DFT results

## Zr8Zn3CdO2 [P1]
DFT-HSE06 results
computed E_g: 0.00 eV